First-principles data

Task: estimate the rVV10 result for Al-site Pb in AlBiS<sub>2</sub> (aluminum bismuth sulfide) (C2/m) (site fraction 1/8) (remark: doubtful).
Answer: DOS within ~0.4 eV of E<sub>F</sub> 0.169 states/eV per atom

Q: What does r²SCAN+SOC give for Al-site Ag in L21 NbRu<sub>2</sub>Al (with 12.5% silver)?
A: The DOS within ~0.4 eV of E<sub>F</sub> is 0.364 states/eV per atom.

Task: estimate the r2SCAN result for Ta<sub>3</sub>V<sub>2</sub>N<sub>5</sub> (tantalum vanadium nitride) (P-6m2).
Answer: DOS within ~0.4 eV of E<sub>F</sub> 0.094 states/eV per atom

Q: What does MVS give for ZrNb<sub>4</sub>CrC<sub>6</sub> (zirconium niobium chromium carbide) (P2/m) (remark: not the ground state)?
A: The DOS within ~0.4 eV of E<sub>F</sub> is 0.334 states/eV per atom, the spin polarization P close to the Fermi level is 15.85 % and the largest single-site spin moment (m<sub>max</sub>) is 2.496 Bohr magnetons.

Q: What does HSE06 give for Ta substituting for Zr (15-fold site) in Zr5Ge3 (P63/mcm) (10% Ta)?
A: The DOS within ~0.4 eV of E<sub>F</sub> is 0.447 states/eV per atom.

Task: estimate the r2SCAN result for a neutral Zr vacancy (site 2 of 2) in Zr4InC2Se (P-6m2) (32-atom cell).
Answer: DOS within ~0.4 eV of E<sub>F</sub> 0.350 states/eV per atom

Task: estimate the r2SCAN result for In-site Cd in Zr<sub>4</sub>InN<sub>2</sub> (zirconium indium nitride) (Cmcm) (site fraction 1/4).
Answer: DOS within ~0.4 eV of E<sub>F</sub> 0.362 states/eV per atom

Q: What does PBEsol give for a neutral native P interstitial in CaPt<sub>3</sub>P (calcium platinum phosphide) (I4mm) (supercell of 25 atoms)?
A: The DOS within ~0.4 eV of E<sub>F</sub> is 0.435 states/eV per atom.

Task: estimate the HSE06 result for Al-site Cr in Zr<sub>3</sub>AlC<sub>2</sub> MAX phase (site fraction 1/6).
Answer: DOS within ~0.4 eV of E<sub>F</sub> 0.264 states/eV per atom, spin polarization P close to the Fermi level -7.07 %, M<sub>tot</sub> per cell 4.915 Bohr magnetons and largest single-site spin moment (m<sub>max</sub>) 4.409 Bohr magnetons

Task: estimate the LDA result for a neutral Ga-on-In antisite defect (site 1 of 2) in In<sub>4</sub>GaTe<sub>3</sub>Se<sub>2</sub> (C2/m) (supercell of 30 atoms).
Answer: DOS within ~0.4 eV of E<sub>F</sub> 0.437 states/eV per atom

Task: estimate the AM05 result for the Ca-Mg-Au compound CaMg<sub>2</sub>Au<sub>2</sub> (P4/mmm).
Answer: DOS within ~0.4 eV of E<sub>F</sub> 0.453 states/eV per atom

Q: What does r²SCAN+D3(BJ) give for As<sub>9</sub>Se<sub>2</sub>S<sub>4</sub> (P-1) (remark: doubtful: the cells may differ in a second way, such as a distortion that only some of them made, so their differences needn't come from the stated change)?
A: The DOS within ~0.4 eV of E<sub>F</sub> is 0.406 states/eV per atom and the formation energy referenced to the R-3m phases of As<sub>3</sub>Se<sub>2</sub> and As<sub>3</sub>S<sub>2</sub> is -4.930 meV/atom.